Calculated properties

ThCr2Si2-type SrPd2Sb2 (I4/mmm), r2SCAN structure by r2SCAN + Boltzmann transport with a constant relaxation time (remark: this method missed its lab check on Hall coefficients for a constant mean free path) -> normal Hall coefficient at 295 K (low field along a, negative for n-type conduction) 1.80 ×10⁻¹⁰ m³/C, ordinary Hall coefficient R$_0$ in the low-field limit (T = 295 K, H ∥ c, negative for electrons) -0.834 ×10⁻¹⁰ m³/C, ordinary ⟨R$_H$⟩ (295 K, B → 0, orientation average) 0.923 ×10⁻¹⁰ m³/C
calcium gold germanide CaAu$_2$Ge$_2$ (#139), after r2SCAN structural relaxation by r2SCAN + Boltzmann transport with a constant mean free path (remark: this method missed its lab check; the bands' parts of the mean Hall coefficient nearly cancel, so unequal scattering could change even its sign) -> normal Hall coefficient at 295 K (low field along a, negative for n-type conduction) 1.58 ×10⁻¹⁰ m³/C, ordinary Hall coefficient R$_0$ in the low-field limit (T = 295 K, H ∥ c, negative for electrons) -0.743 ×10⁻¹⁰ m³/C, ordinary ⟨R$_H$⟩ (295 K, B → 0, orientation average) 0.805 ×10⁻¹⁰ m³/C
calcium thallium nitride Ca$_7$Tl$_3$N$_2$ (#65), r2SCAN cell and atomic positions, with b > a > c by LAK + Boltzmann transport with a constant relaxation time (remark: the same calculation in r2SCAN missed its lab check on Hall coefficients for a constant mean free path; a component's sign depends on the scattering that is assumed; may not be converged; so anisotropic that a polycrystal's value can lie far from the mean) -> normal Hall coefficient at 295 K (low field along a, negative for n-type conduction) 0.688 ×10⁻¹⁰ m³/C, low-field ordinary Hall constant at 295 K for a field applied along the b direction (positive if hole-like) 1.33 ×10⁻¹⁰ m³/C, ordinary Hall coefficient R$_0$ in the low-field limit (T = 295 K, H ∥ c, negative for electrons) 8.80 ×10⁻¹⁰ m³/C, ordinary ⟨R$_H$⟩ (295 K, B → 0, orientation average) 3.61 ×10⁻¹⁰ m³/C
Zr$_2$Au$_2$In intermetallic (#127), after r2SCAN structural relaxation by PBEsol + Boltzmann transport with a constant relaxation time (remark: the same calculation in r2SCAN missed its lab check on Hall coefficients for a constant mean free path; a component's sign depends on the scattering that is assumed; so anisotropic that a polycrystal's value can lie far from the mean) -> normal Hall coefficient at 295 K (low field along a, negative for n-type conduction) -1.92 ×10⁻¹⁰ m³/C, ordinary Hall coefficient R$_0$ in the low-field limit (T = 295 K, H ∥ c, negative for electrons) -11.6 ×10⁻¹⁰ m³/C, ordinary ⟨R$_H$⟩ (295 K, B → 0, orientation average) -5.15 ×10⁻¹⁰ m³/C
Nb$_6$Zn$_7$ intermetallic (#166), after r2SCAN structural relaxation by r2SCAN with spin–orbit coupling + Boltzmann transport with a constant mean free path (remark: the same calculation in r2SCAN missed its lab check) -> normal Hall coefficient at 295 K (low field along a, negative for n-type conduction) 5.66 ×10⁻¹⁰ m³/C, ordinary Hall coefficient R$_0$ in the low-field limit (T = 295 K, H ∥ c, negative for electrons) -30.8 ×10⁻¹⁰ m³/C, ordinary ⟨R$_H$⟩ (295 K, B → 0, orientation average) -6.48 ×10⁻¹⁰ m³/C
LaPtSn intermetallic (#189), after r2SCAN structural relaxation by LAK + Boltzmann transport with a constant relaxation time (remark: the same calculation in r2SCAN missed its lab check on Hall coefficients for a constant mean free path; the mean Hall coefficient's sign depends on the scattering that is assumed; so anisotropic that a polycrystal's value can lie far from the mean) -> normal Hall coefficient at 295 K (low field along a, negative for n-type conduction) -1.83 ×10⁻¹⁰ m³/C, ordinary Hall coefficient R$_0$ in the low-field limit (T = 295 K, H ∥ c, negative for electrons) 7.80 ×10⁻¹⁰ m³/C, ordinary ⟨R$_H$⟩ (295 K, B → 0, orientation average) 1.38 ×10⁻¹⁰ m³/C
barium aluminum germanide Ba$_7$Al$_4$Ge$_9$ (#42), r2SCAN cell and atomic positions, with b > a > c by PBEsol + Boltzmann transport with a constant mean free path (remark: the same calculation in r2SCAN missed its lab check; so anisotropic that a polycrystal's value can lie far from the mean) -> normal Hall coefficient at 295 K (low field along a, negative for n-type conduction) 13.4 ×10⁻¹⁰ m³/C, low-field ordinary Hall constant at 295 K for a field applied along the b direction (positive if hole-like) 0.939 ×10⁻¹⁰ m³/C, ordinary Hall coefficient R$_0$ in the low-field limit (T = 295 K, H ∥ c, negative for electrons) 4.52 ×10⁻¹⁰ m³/C, ordinary ⟨R$_H$⟩ (295 K, B → 0, orientation average) 6.28 ×10⁻¹⁰ m³/C
niobium rhodium phosphide NbRhP (#62), r²SCAN geometry, b < a < c setting by r2SCAN with spin–orbit coupling + Boltzmann transport with a constant mean free path (remark: the same calculation in r2SCAN missed its lab check; a component's sign depends on the scattering that is assumed) -> normal Hall coefficient at 295 K (low field along a, negative for n-type conduction) 0.272 ×10⁻¹⁰ m³/C, low-field ordinary Hall constant at 295 K for a field applied along the b direction (positive if hole-like) -5.72 ×10⁻¹⁰ m³/C, ordinary Hall coefficient R$_0$ in the low-field limit (T = 295 K, H ∥ c, negative for electrons) -2.80 ×10⁻¹⁰ m³/C, ordinary ⟨R$_H$⟩ (295 K, B → 0, orientation average) -2.75 ×10⁻¹⁰ m³/C